Calculated properties

Cu2CdSnSeS3 in Cm, no. 8 by r2SCAN -> Cu–S nearest-neighbor distance 2.29 Å, Sn–S nearest-neighbor distance 2.45 Å, Cu–Se nearest-neighbor distance 2.46 Å, Cd–S nearest-neighbor distance 2.55 Å
beta-BiTaO4 by r2SCAN -> Ta–O nearest-neighbor distance 1.88 Å, Bi–O nearest-neighbor distance 2.17 Å
Rh3In2S2 in R-3m by r2SCAN -> Rh–S nearest-neighbor distance 2.29 Å, Rh–In nearest-neighbor distance 2.79 Å
CdI2-type HfSe2 by r2SCAN+rVV10 -> Hf–Se nearest-neighbor distance 2.67 Å
La6MoO12 in R-3, no. 148 by r2SCAN -> Mo–O nearest-neighbor distance 1.95 Å, La–O nearest-neighbor distance 2.33 Å
SrNb6O16 in Amm2, no. 38 by r2SCAN -> Nb–O nearest-neighbor distance 1.85 Å, Sr–O nearest-neighbor distance 2.56 Å
TaVTe4 in P2/m by r2SCAN+rVV10 -> V–Te nearest-neighbor distance 2.74 Å, Ta–Te nearest-neighbor distance 2.78 Å
Al2P4S13 in P-1, no. 2 by r2SCAN+rVV10 -> P–S nearest-neighbor distance 1.99 Å, Al–S nearest-neighbor distance 2.36 Å
CuPt-ordered Ga0.5Al0.5As by r2SCAN -> Al–As nearest-neighbor distance 2.45 Å, Ga–As nearest-neighbor distance 2.46 Å
CuPS3 in P42/mnm, no. 136 by r2SCAN -> P–S nearest-neighbor distance 2.02 Å, Cu–S nearest-neighbor distance 2.28 Å
ScTeSe4 in C2/m, no. 12 by r2SCAN+rVV10 -> Sc–Se nearest-neighbor distance 2.69 Å, Te–Se nearest-neighbor distance 2.74 Å
Ti2VO6 in P42/mnm, no. 136 by r2SCAN+U -> V–O nearest-neighbor distance 1.91 Å, Ti–O nearest-neighbor distance 1.93 Å
Bi4SnTe7 in P-3m1, no. 164 by r2SCAN+rVV10 -> Bi–Te nearest-neighbor distance 3.06 Å, Sn–Te nearest-neighbor distance 3.15 Å
Ga3AlP4 in P-43m by r2SCAN -> Al–P nearest-neighbor distance 2.36 Å, Ga–P nearest-neighbor distance 2.36 Å
pyroxmangite (MnSiO3) by r2SCAN+U -> Si–O nearest-neighbor distance 1.60 Å, Mn–O nearest-neighbor distance 1.99 Å
InSiTe3 in P-31m, no. 162 by r2SCAN+rVV10 -> first-neighbor distance r(Si–Si) 2.31 Å, Si–Te nearest-neighbor distance 2.51 Å, In–Te nearest-neighbor distance 3.01 Å
SrTiO3 in P4mm, no. 99 by r2SCAN -> Ti–O nearest-neighbor distance 1.88 Å, Sr–O nearest-neighbor distance 2.72 Å
cubic SrMoO3 by r2SCAN -> Mo–O nearest-neighbor distance 1.99 Å, Sr–O nearest-neighbor distance 2.82 Å
SrZrN2 in R-3m, no. 166 by r2SCAN -> Zr–N nearest-neighbor distance 2.28 Å, Sr–N nearest-neighbor distance 2.63 Å
LaV3O9 in P21/m, no. 11 by r2SCAN -> V–O nearest-neighbor distance 1.63 Å, La–O nearest-neighbor distance 2.46 Å
Nb3TeCl7 in P-3m1 by r2SCAN+rVV10 -> Nb–Cl nearest-neighbor distance 2.42 Å, Nb–Te nearest-neighbor distance 2.71 Å
ZrMn2 in P63/mmc by r2SCAN -> first-neighbor distance r(Mn–Mn) 2.56 Å, Zr–Mn nearest-neighbor distance 3.03 Å
NaTcCl5 in C2/c, no. 15 by r2SCAN+rVV10 -> Tc–Cl nearest-neighbor distance 2.32 Å, Na–Cl nearest-neighbor distance 2.77 Å
Co2V2O5(SeO3)2 in P21/m by r2SCAN+U -> V–O nearest-neighbor distance 1.63 Å, Se–O nearest-neighbor distance 1.67 Å, Co–O nearest-neighbor distance 2.07 Å
CaRuO3 in Pnma by r2SCAN -> Ru–O nearest-neighbor distance 1.99 Å, Ca–O nearest-neighbor distance 2.29 Å
MgAl2Te4 in R-3m, no. 166 by r2SCAN+rVV10 -> Al–Te nearest-neighbor distance 2.52 Å, Mg–Te nearest-neighbor distance 2.89 Å
orthorhombic perovskite SrZrO3 in Pnma, no. 62 by r2SCAN -> Zr–O nearest-neighbor distance 2.10 Å, Sr–O nearest-neighbor distance 2.52 Å
Mg2SCl2 in P-3m1, no. 164 by r2SCAN+rVV10 -> Mg–Cl nearest-neighbor distance 2.50 Å, Mg–S nearest-neighbor distance 2.59 Å
Ag3NiBr8 in C2/m by r2SCAN+U+rVV10 -> Ni–Br nearest-neighbor distance 2.53 Å, Ag–Br nearest-neighbor distance 2.58 Å
Fe2Te in P-3m1, no. 164 by r2SCAN+rVV10 -> first-neighbor distance r(Fe–Fe) 2.29 Å, Fe–Te nearest-neighbor distance 2.64 Å
NbVP in Pnma, no. 62 by r2SCAN -> V–P nearest-neighbor distance 2.37 Å, Nb–P nearest-neighbor distance 2.57 Å
USeCl in P-1, no. 2 by r2SCAN+rVV10 -> U–Cl nearest-neighbor distance 2.89 Å, U–Se nearest-neighbor distance 2.93 Å